Relaxed structures from a DFT study of the aqueous cleavage of the Al-O bond of AlF2(H2O)-OAl(OH)2(H2O) (a cluster model of Al2O3) by water; 3 further explicit waters, hydrolysis

They can include metastable forms and fragments. Learned potentials proposed many of the starting structures.

The products' complex (2 Al, 2 F, 14 H and 9 O atoms, singlet), relaxed in B3LYP-D4 in a continuum of water:
27
pbc="F F F"
O 0.487 1.178 1.073
Al 2.702 -0.855 -0.868
O 2.625 0.82 -0.282
O 4.207 -1.296 -1.641
O 2.239 -1.844 0.532
Al -1.151 0.19 0.808
O -2.035 1.908 0.348
F -2.664 -0.701 0.49
F -1.471 0.428 2.526
O -0.235 -1.484 1.055
O -0.718 0.144 -1.089
O -4.473 1.07 -0.327
O 1.367 -1.02 -2.023
H 1.338 1.064 0.511
H 2.833 1.538 -0.894
H 5.014 -1.297 -1.11
H -0.701 -2.268 0.724
H -3 1.807 0.113
H -1.976 2.603 1.022
H 2.803 -1.842 1.318
H 0.767 -1.625 0.875
H -0.764 0.995 -1.55
H 0.756 1.264 2
H -5.194 1.227 0.302
H -4.045 0.234 -0.031
H 1.195 -1.885 -2.419
H 0.095 -0.354 -1.465
